Computed values

| formula | system | theory | remark | Sn 3d5/2 CLS relative to Sn with 4 N neighbors in gaseous Sn(N(CH3)2)4 [eV] |
|---|---|---|---|---|
| bare InP(110) | Sn atom (in C6H18N3Sn; bonded to 3 N) of reacted Sn(NMe2)4 (split into C6H18N3Sn (on In) and C2H6N (on P)), coverage 0.68 per nm² | PBEsol ΔSCF on r²SCAN+rVV10 geometries | not checked against measurements; other products may be lower | -0.94 |